Simulation summary

Crystal; System; Theory; Remark; Electron affinity [eV]
ordered W₀.₅Mo₀.₅S₂; 2D sheet, +3% in-plane uniaxial strain perpendicular to the shortest lattice vector, other dimensions fixed; PBE; -; 4.23
stannous oxide; 2D sheet; PBEsol; -; 3.03
calcium hydride bromide; 2D sheet; PBE+SOC; -; 2.58
ordered In₀.₅Ga₀.₅S₀.₅Se₀.₅; 2D sheet, biaxial strain ε∥ = -1.5%; LDA; doubtful; 4.34
In6Se5S; sheet, +1% biaxial strain in its plane; MS2; -; 4.39
gallium(II) selenide; 2D sheet, biaxial strain ε∥ = -1.2%; PBEsol; -; 3.54
Ga₄In₂S₃Se₃; 2D sheet, uniaxial ε = +1.5% along the shortest lattice translation; PBEsol; doubtful; 4.16
ordered Sn₀.₅Ge₀.₅SSe; 2D sheet; PBEsol; doubtful; 5.39
Cl₆FeSc; 2D sheet, biaxial strain ε∥ = -1%; PBEsol; -; 6.62
boron nitride; 2D sheet, biaxial strain ε∥ = +1%; LDA; -; 1.65
BiInSe2Te; sheet, -0.5% biaxial strain in its plane; revPBE+D3; doubtful; 4.73
GST124; 2D sheet; WC; -; 4.10